Formula  Symmetry  Case  Method  Remark  Result
ordered TaSe0.25S1.75  Pm, No. 6  -  rev-vdW-DF2  doubtful: the cells may differ in a second way, such as a distortion that only some of them made, so their differences needn't come from the stated change  average DOS within approximately ±0.4 eV of the Fermi level 0.519 states/eV per atom; TaSe2–TaS2 mixing energy (R3m endmembers as reference) 1.907 meV per atom
Sc3Ti5N8  R-3m  O substituting for N (next to 3 Sc and 3 Ti), 6.25% O  MS0  -  average DOS within approximately ±0.4 eV of the Fermi level 0.356 states/eV per atom
SrTa3O6  R3m, No. 160  neutral vacant Ta site (Va_Ta), 50-site supercell  rMS-RPBEl  -  average DOS within approximately ±0.4 eV of the Fermi level 0.352 states/eV per atom
La8PtAs3Te4  R-3m, No. 166  -  DFT-PBEsol  -  average DOS within approximately ±0.4 eV of the Fermi level 0.599 states/eV per atom